Computed values

Formula  System  Functional  Remark  Infrared intensity per cell of a single line as high as the gain peak [km/mol]
otherwise H-terminated Si(110)  gain peak (mostly the Si-H stretch of SiH bonded to three Si; the higher in wavenumber of 2 such) in the infrared difference spectrum (after less before, reacting groups only, field normal to the surface, 20 cm-1 line width) of the step GaCl3(g) → GaCl2* + Cl* (at two bonded surface atoms (bare Si and bare Si)), cell area 1.3 nm²  r²SCAN+rVV10  not checked against measurements; the product may have lower forms  11